Crystal; Case; Method; Remark; s-orbital spin population in the atom's PAW sphere [electrons]; Atomic p spin population (PAW sphere) [electrons]
a-InGaZnO4 (cooling rate 270 K/ps); "O atom (neighbours Ga at 1.88 Å (which has 4 O), Zn at 2.11 Å (5 O), In at 2.19 Å (5 O), In at 2.19 Å (4 O); 4.16 Å from the defect) at an O vacancy holding one H (charge 0; as H on metal; the missing O was bonded to 2 In and 1 Zn; nearest metals In at 2.0 Å, Zn at 2.1 Å, In at 2.6 Å, Ga at 3.2 Å and Ga at 3.3 Å)"; r2SCAN meta-GGA; "a learned potential made the glass; it may ionize in a larger cell; this form is never the stable one in HSE06"; 0.009; 0.044